Computed values

K2BaAuBO3 [P6_3/mmc] was studied in HSE06, where its theoretical Eg equals 2.99 eV.
Within HSE06, Y5Si3N9 [Cmce] is found to have a theoretical Eg of 3.02 eV.
Fe3Pt2Al [P2/m] was studied in r2SCAN, where its theoretical Eg equals 0.00 eV.
Within r2SCAN, Be3ZnGa4As4Te4 [P2221] is found to have a theoretical Eg of 1.70 eV.
NaMg2Mo2O8(OH)·H2O [Cm] was studied in HSE06, where its theoretical Eg equals 5.76 eV.
RuOsP [Pnma] was studied in r2SCAN, where its theoretical Eg equals 0.00 eV.
Mg8Si7PoF48 [R-3] was studied in HSE06, where its theoretical Eg equals 7.50 eV.
Within HSE06, MgTa6O16 [Pm] is found to have a theoretical Eg of 3.59 eV.
Ta2WMo2O14 [P-1] was studied in HSE06, where its theoretical Eg equals 3.48 eV.
LiCuZnSiS4 [I-4] was studied in HSE06, where its theoretical Eg equals 3.58 eV.
Within r2SCAN+rVV10, GdAgHg7Cd3Te4Se8 [P1] is found to have a theoretical Eg of 0.28 eV.
TlHoTe2 [R-3m] was studied in HSE06 (remark: 4f levels left out), where its theoretical Eg equals 0.96 eV.
Within HSE06+D3, CdGeN2 [I-42d] is found to have a theoretical Eg of 2.18 eV.
Within B3LYP, Cu16SnSi7O24 [P1] is found to have a theoretical Eg of 2.48 eV.
Within r2SCAN, CsScO2 [Pbca] is found to have a theoretical Eg of 4.63 eV.
NaAlSi2As4 [I-4] was studied in HSE06, where its theoretical Eg equals 1.36 eV.
Within DD-r2SCANH with spin-orbit coupling, HgPdO2 [C2/m] is found to have a theoretical Eg of 1.58 eV.
Within HSE06, Nb2WO8 [Pmmn] is found to have a theoretical Eg of 3.07 eV.
Within r2SCAN, Ti4CN3 [Pm-3m] is found to have a theoretical Eg of 0.00 eV.
Within HSE06, La2Te3O12 [C2/c] is found to have a theoretical Eg of 4.35 eV.
Within HSE06, Sc17SnSe18S18 [P-1] is found to have a theoretical Eg of 0.70 eV.
Within r2SCAN, KPtGa6 [P4/nmm] is found to have a theoretical Eg of 0.00 eV.
Mo4AgB4Sb [P2221] was studied in r2SCAN, where its theoretical Eg equals 0.00 eV.
Within HSE06, LiBiO2(OH)2 [P2_1/c] is found to have a theoretical Eg of 2.39 eV.